With r²SCAN, we obtain for the (131) surface plane of titanium niobium carbide (Ti₅NbC₅) (space group No. 8) a surface energy σ of 2.01 J/m^2.
Calculations on Be2SnGeP4 (space group I-4) with AFQMC on cohesion (with the RPA's size correction) yield an atomisation energy per atom calculated with AFQMC of 3.899 eV/atom and a ratio of the correlation contribution to the total cohesive energy of 44 %.
Calculations on wolframite-type NbO₄Sc with r²SCAN yield a ΔE_f of -3.36 eV/atom.
Calculations on the Sr-Ca-Pb compound SrCaPb (space group No. 62) with r²SCAN yield a net magnetization of 0.00 μ_B/atom.
With GGA-PBEsol, we obtain for scandium sulfide (Sc₆S₅) (space group No. 12) a net magnetization of 0.00 μ_B/atom.
With r²SCAN+DMFT at 600 K with a fixed double counting, we obtain for titanium aluminum nitride (Ti₄AlN₂) (space group No. 63) a smaller of the magnetic-ion shares of the valence and conduction band edge states in DMFT, taken as 0 when no gap exists or a wide band sets it of 0.00 %.
Calculations on AgBO₂ (space group No. 9) with HSE yield a theoretical minimum direct band gap of 2.83 eV.
With r²SCAN, we obtain for the (107) surface plane of thorium aluminum carbide (Th₃Al₂C₂) (space group No. 139) a vacuum work function of 3.44 eV.